Simulation summary

crystal; symmetry; method; second-order elastic constant C44 [GPa]; νH; polycrystalline longitudinal sound velocity [km/s]; transverse elastic wave velocity in the polycrystal [km/s]; θD^el [K]
Ti2RhNiSb2; R3m; PET-OMat-S (machine-learned potential); 52.48; 0.313; 5.147; 2.687; 338.5